Crystal; Space group; Theory; Result
CaCrFeLaO6; Pc; r2SCAN+U; "shear modulus 92.8 GPa; Young's modulus 239 GPa; Poisson ratio 0.29; density 5.59 g/cm³; hydrostatic bulk modulus 185 GPa; universal anisotropy index 0.04"
GaSn2Y8; C2/m; r2SCAN; "electrons per atom (filled shells, Y 4d) 2.0; band centre from the Fermi level (filled shells, Y 4d) -1.36 eV; electrons per atom (filled shells, Ga 4s) 1.2; band centre from the Fermi level (filled shells, Ga 4s) -6.45 eV; electrons per atom (filled shells, Ga 4p) 2.6; band centre from the Fermi level (filled shells, Ga 4p) -1.77 eV"
ScTbTe4Tl2; P2/m; r2SCAN+rVV10; mean electron effective mass 0.84 electron masses
Ca2Ni3IrP4; P-4m2; r2SCAN; "mean Bader basin volume (Ca) 12.0 Å³; mean Bader basin volume (Ni) 12.2 Å³; mean Bader basin volume (Ir) 19.5 Å³; mean Bader basin volume (P) 16.8 Å³"